Calculated properties

| Compound | Symmetry | Theory | Remark | Alloy formation enthalpy from the P-4m2 parent compounds HfZrO4 and HfSnO4 [meV atom⁻¹] |
|---|---|---|---|---|
| Hf2O8SnZr | #121 | SevenNet-0 (machine-learned potential) | doubtful: the cell and its end members may not have kept one structure | -12.70 |